Computed values

Compound; Space group; Case; Theory; Remark; Magnetic moment per atom [Bohr magnetons per atom]
Fe₃Co₃PdNi₅; Pmm2; -; SOGGA; -; 1.39
CaCrO₂; P4/mmm; -; TPSS; not the ground state; 0.76
CoOF; P41212; on the lattice of TiOF; HSEsol; -; 1.33
CrAlF₆; R3̄; -; hybrid DFT (HSE06); -; 0.38
IrRh₂Co₂Cu₃; Fmmm; -; SOGGA; -; 0.61
Ni₃Cd; Pmm2; in the Ni₃Ag lattice; DFT-PBEsol; -; 0.19
RhCo₅Ni₄; P3m1; -0.75% biaxial strain parallel to (0001); DFT-PBEsol; -; 1.14
CsMnBr3; P63/mmc; -; PBEsol+U; not the ground state; 1.00
IrNi₂AgO₆; R3; -; DFT-PBEsol; -; 0.10
TiIrCoAl; F-43m; -; PBEsol+SOC; -; 0.25
C₄H₁₂F₂CuN₂₀; P4nc; -; PBEsol+SOC; -; 0.03
Hf₂V₂SSe₇; P3m1; -; r2SCAN+D3(BJ); -; 0.17